amorphous SiO2 with 4.1 OH per nm², bis(ethylcyclopentadienyl)ruthenium adsorbed on a full inhibitor layer of (dimethylamino)trimethylsilane (bound by SiMe3(NMe2) + H* → SiC3H9* + C2H7N; 2.8 per nm²), 1.45 nm² cell by r2SCAN+rVV10 (remark: not checked against measurements; one patch of a glass that a learned potential made; the slab has a lower form) => molecular ΔE$_{ads}$ (negative for binding) -0.65 eV
pristine Ru(0001), tricarbonyl(trimethylenemethane)ruthenium adsorbed on a full inhibitor layer of pivalic acid (bound by tBuCOOH → C5H9O2* + ½ H2; 3.8 per nm²), cell footprint 1.57 nm² by optB88-vdW//r2SCAN+rVV10 (remark: not checked against measurements) => molecular ΔE$_{ads}$ (negative for binding) -0.77 eV
bare Mo(110), Mo(CO)6 adsorbed on a full inhibitor layer of butanethiol (bound by BuSH → C4H9S* + ½ H2; 5.9 per nm²), 1.54 nm² cell by r2SCAN+rVV10 (remark: not checked against measurements) => molecular ΔE$_{ads}$ (negative for binding) -0.40 eV
bare W(110), pentakis(dimethylamido)tantalum adsorbed on a full inhibitor layer of butanethiol (bound by BuSH → C4H9* + S* + ½ H2; 2.7 per nm²), 1.48 nm² cell by rev-vdW-DF2//r2SCAN+rVV10 (remark: not checked against measurements) => molecular ΔE$_{ads}$ (negative for binding) -0.82 eV
Si$_{0.5}$Ge$_{0.5}$(100)(2×1) at 1 ML H coverage (one H on each dimer atom), SiH4 adsorbed, cell footprint 1.22 nm² by r2SCAN+rVV10 (remark: not checked against measurements; one random arrangement of the alloy) => molecular ΔE$_{ads}$ (negative for binding) -0.20 eV
hydroxylated monoclinic ZrO2(-111), with 4.5 bridging OH per nm², H2O adsorbed on a full inhibitor layer of 3-hexyne (bound by hexyne + H* → C6H11*; 3.0 per nm²), 1.33 nm² cell by HSE06-D3(BJ)//r2SCAN+rVV10 (remark: r2SCAN+rVV10 missed its lab check on layers' densities and losses) => molecular ΔE$_{ads}$ (negative for binding) -1.19 eV
a-HfO$_2$ with an OH site density of 6.7 sites/nm², butanal adsorbed, cell footprint 1.19 nm² by optB88-vdW//r2SCAN+rVV10 (remark: not checked against measurements; one patch of a glass that a learned potential made) => molecular ΔE$_{ads}$ (negative for binding) -1.24 eV
bare Cu(111), RuO4 adsorbed on a full inhibitor layer of 3-hexyne (bound by hexyne → C6H9* + ½ H2; 2.7 per nm²), 1.48 nm² cell by optB88-vdW//r2SCAN+rVV10 (remark: not checked against measurements; the inhibitors move aside, over an unknown barrier) => molecular ΔE$_{ads}$ (negative for binding) -2.81 eV
bare TiN(100) surface, MoCl5 adsorbed on a full inhibitor layer of butanal (bound by butanal → C4H7O* + ½ H2; 5.6 per nm²), less one molecule per cell,, cell footprint 1.78 nm² by optB88-vdW//r2SCAN+rVV10 (remark: not checked against measurements; its electronic state is in doubt; the adsorbed precursor is ionized, so this holds only at about one per cell) => molecular ΔE$_{ads}$ (negative for binding) -1.67 eV
amorphous Al2O3 with 7.2 OH per nm², H2 adsorbed on a full inhibitor layer of benzotriazole (bound by benzotriazole + OH* → C6H4N3* + H2O; 3.6 per nm²), 1.11 nm² cell by optB88-vdW//r2SCAN+rVV10 (remark: r2SCAN+rVV10 missed its lab check on layers' densities and losses; includes a surface proton's move; one patch of a glass that a learned potential made; the slab has a lower form) => molecular ΔE$_{ads}$ (negative for binding) -0.19 eV
amorphous Si$_3$N$_4$, surface groups: 4.3 NH$_2$/nm² + 4.3 NH/nm², methoxo(methyl)bis(methylcyclopentadienyl)hafnium adsorbed on a full inhibitor layer of acetylacetone (enol) (bound by Hacac + NH2* → C5H7O2* + NH3; 3.4 per nm²), less one molecule per cell,, cell footprint 1.16 nm² by rev-vdW-DF2//r2SCAN+rVV10 (remark: not checked against measurements; one patch of a glass that a learned potential made; the slab has a lower form) => molecular ΔE$_{ads}$ (negative for binding) -0.80 eV
Mo native oxide, modeled as a-MoO$_3$ with 4.1 OH/nm², MoO2Cl2 adsorbed on a full inhibitor layer of aniline (bound by aniline + OH* → C6H6N* + H2O; 2.7 per nm²), cell footprint 1.46 nm² by HSE06-D3(BJ)//r2SCAN+rVV10 (remark: not checked against measurements; one patch of a glass that a learned potential made) => molecular ΔE$_{ads}$ (negative for binding) -0.87 eV